{"compound": "H elimination from adsorbed CH4 to adsorbed CH3 on Si-terminated Mo3Si(110) already carrying 7.4 CH3/nm²", "system": "cell cross-section 1.35 nm^2", "method": "RPBE//rev-vdW-DF2", "remark": "the layer rearranges into a lower form than its reference; the layer has a lower arrangement that the search missed; the barrier may be too high, as the path starts above the reactants' lowest state; the layer rearranges into a higher form than its reference, and a lower one may exist", "E_a of the reverse step, with the products adsorbed apart as the reference [eV]": 0.48}